Calculated properties

1. clean W(110), surface W atom (bonded to 10 W, and to F and S of the adsorbate; 0.1 Å above the adsorbate-free surface's top heavy atom) beside reacted SF4 (split into S (on W) and 4 × F (on W)), adsorption density 0.88 nm⁻²: r²SCAN ΔSCF on r²SCAN+rVV10 geometries (remark: its lab check passed, but had no case like this; other products may be lower) core-level W 4f7/2 binding energy (from the Fermi level, calibrated to one measured line) 31.64 eV, core-level W 4f7/2 binding-energy shift (relative to the substrate's own line) 0.25 eV, initial-state part of the W 4f7/2 shift (relative to the substrate's own line) 0.44 eV, final-state (screening) part of the W 4f7/2 shift (relative to the substrate's own line) -0.19 eV
2. α-cristobalite SiO2(101) surface with 4.9 single silanol groups per nm², W atom (in C2H5Cl3W; bonded to C and 3 Cl, and to O of the surface) of the adsorbed product of the step O-WCl4* + BEt3 → O-WEtCl3* + BEt2Cl (earlier: WCl5 binds at O-H and loses Cl as HCl), adsorption density 0.61 nm⁻²: PBEsol ΔSCF on r²SCAN+rVV10 geometries (remark: its lab check passed, but had no case like this; its calibration, in a metal, may not carry over; the product may have lower forms; about the mean of a spin-split line; less sure for a transition metal in a compound) core-level W 4f7/2 binding energy (from the vacuum level of the adsorbate-free surface, calibrated to one measured line) 40.28 eV
3. amorphous Al2O3 capacitor with W(110) electrodes and 6.2 excess O atoms per nm², W atom (bonded to 1 O at 2.03 Å, 8 W at 2.58 to 3.26 Å and 1 Al at 3.22 Å; 2.1 Å from the defect's centre; in the electrode's outer plane) at an O vacancy (1.4 Å outside the electrode's outer plane) in a stack: PBEsol ΔSCF on r²SCAN geometries (remark: atoms' shifts narrowly missed their lab check; one small model of the interface; the stack has a lower, rebuilt form) core-level W 4f7/2 binding energy (from the Fermi level, calibrated to one measured line) 31.04 eV, core-level W 4f binding-energy shift (relative to the mean line inside the electrode without the defect) -0.12 eV, initial-state part of the W 4f shift (relative to the mean line inside the electrode without the defect) -0.06 eV, final-state (screening) part of the W 4f shift (relative to the mean line inside the electrode without the defect) -0.06 eV
4. bare Al(111), W atom (in Cl4W; bonded to 4 Cl, and to 4 Al of the surface) of the adsorbed product of the step WCl5 → WCl4* + Cl*, coverage 0.91 per nm²: RPBE ΔSCF on r²SCAN+rVV10 geometries (remark: its lab check passed, but had no case like this; its calibration, in a metal, may not carry over; the product may have lower forms; about the mean of a spin-split line; less sure for a transition metal in a compound) core-level W 4f7/2 binding energy (from the Fermi level, calibrated to one measured line) 31.56 eV